We ran PBE0 on orthorhombic carbon diselenide (CSe₂) [Pbcn] (at a pressure of 4 GPa) and found that its calculated electronic band gap is 2.45 eV.
We ran PBEsol+DMFT on monoclinic strontium ruthenium oxide (Sr₃RuO₆) [C2/m] (-0.5% uniaxial strain parallel to [100]) and found that its calculated electronic band gap is 0.00 eV.
When C5H4N2O3S2 [P-1] (-1.2% biaxial strain in the (001) plane) is calculated with CAM-B3LYP, the calculated electronic band gap is 5.97 eV.
We ran BEEF-vdW on monoclinic Al₂Zr₂Se₃S₃ [Pm] (at the lattice parameters of Sc₂Zr₂Se₃S₃) and found that its calculated electronic band gap is 0.00 eV.
We ran PBEsol+DMFT on orthorhombic intermetallic Pt₃Ni₇ [Amm2] and found that its calculated electronic band gap is 0.00 eV.
When tetragonal gold aluminum selenide (AuAlSe₂) [I4̄2d] (at the lattice parameters of AgAlSe₂) is calculated with HSEsol, the calculated electronic band gap is 0.96 eV.
We ran BEEF-vdW on Hf3Co2Pt2Si5 [Pmm2] and found that its calculated electronic band gap is 0.00 eV.
We ran HSE on tetragonal Hf₄Pt₄AlInSb₂ [I4̄] and found that its calculated electronic band gap is 1.31 eV.
We ran HSE on Cs3RhF6 [C2/m] (-1% uniaxial strain along [010]) and found that its calculated electronic band gap is 4.66 eV.
As measured, unstrained CrSi (P213) has a band gap of 0 eV (metallic, no gap). We ran GGA-PBEsol on cubic chromium monosilicide (CrSi) [P2₁3] (-4.5% uniaxial strain parallel to [110]) and found that its calculated electronic band gap is 0.00 eV.
When orthorhombic Ga₂InPAs₂ [Imm2] is calculated with evGW0@PBEsol, the calculated electronic band gap is 1.29 eV.
We ran GGA-PBEsol on tetragonal intermetallic Ta₃Cr₄ [I4/mmm] (at the lattice parameters of Ta₃Nb₄) and found that its calculated electronic band gap is 0.00 eV.
When orthorhombic Cd₃STe₂ [Imm2] ((001) biaxial strain, ε∥ = -3%, ε⊥ = 0) is calculated with HSE, the calculated electronic band gap is 1.26 eV.
We ran HSE on monoclinic Ga₆AlN₂As₅ [Cm] (-1.2% uniaxial strain parallel to [010]) and found that its calculated electronic band gap is 0.78 eV.
When triclinic C₆H₄ClNO₂ [P1] (at a pressure of 6 GPa) is calculated with GLLB-SC, the calculated electronic band gap is 4.07 eV.
As measured, LaGaO3 (orthorhombic perovskite, Pnma) has a band gap of 4.4 eV. When orthorhombic lanthanum gallium oxide (LaGaO₃) [Imma] is calculated with HSE, the calculated electronic band gap is 5.22 eV.